Cu2NbTi3 (P4/mmm, No. 123) by BEEF-vdW → formation energy 0.00 eV/atom
K3SbTe3 (R3m) by MACE-MPA-0 (machine-learned potential) → formation energy -0.78 eV/atom
Sn2C9Si (P3m1) by GGA-PBEsol → formation energy 1.04 eV/atom
MgO (P4_2/mnm, No. 136) by HSE → formation energy -2.68 eV/atom [observed: MgO (Fm-3m): formation enthalpy = -601.6 kJ/mol (298 K, microcrystal)]
V6CuAu (Pm-3) by HSE (remark: doubtful) → formation energy -0.01 eV/atom
CaAs2 (C2/m, No. 12) by HSE (remark: doubtful: it includes the strain energy of another functional's geometry) → formation energy -0.70 eV/atom
MnTiBaP2O (Pmmm, No. 47) by HSE (remark: doubtful) → formation energy -1.45 eV/atom
TaHf3N3 (R3m, No. 160) by HSE → formation energy -1.31 eV/atom
CdAg2SiSe4 (Pmn2_1, No. 31) by MS-PBEl (remark: doubtful: it includes the strain energy of another functional's geometry) → formation energy -0.32 eV/atom
AlAgSeS (P3m1) by GGA-PBEsol → formation energy -0.62 eV/atom
ordered Cs3TeSe0.5S0.5 (P3, No. 143) by GGA-PBEsol → formation energy -1.03 eV/atom
ZrCaK2S4 (P2/m, No. 10) by PET-OMat-S (machine-learned potential) → formation energy -1.65 eV/atom
Al2AgTa (P4/mmm, No. 123) by LDA → formation energy -0.17 eV/atom
AgLi4I5 (R3m, No. 160) by LDA → formation energy -1.27 eV/atom
Mo2ZrCN2 (P3m1) by OFR2 → formation energy -0.67 eV/atom
MgInTi4C2 (P-6m2, No. 187) by OFR2 (remark: doubtful: it includes the strain energy of another functional's geometry) → formation energy -0.68 eV/atom
ZrGeC2 (P3m1, No. 156) by r²SCAN → formation energy 0.11 eV/atom
InSc2YN4 (R3m, No. 160) by MACE-MPA-0+D3(BJ) (machine-learned potential) → formation energy -1.46 eV/atom
Be2Zr (P6/mmm) by HSE → formation energy -0.20 eV/atom
In2AuSc3 (P4/mmm, No. 123) by LAK → formation energy -0.57 eV/atom
Al2AgZr (P4/mmm, No. 123) by RPA@r2SCAN → formation energy -0.38 eV/atom
RbCN (Pmmn) by vdW-DF-cx → formation energy -0.40 eV/atom [observed: RbCN (Fm-3m): formation enthalpy = -117 kJ/mol (298.15 K)]
AlHfSe (P4/nmm, No. 129) by optPBE-vdW → formation energy -0.78 eV/atom
ordered Cd0.875Zn0.125Te (P3m1, No. 156) by SG4 → formation energy -0.33 eV/atom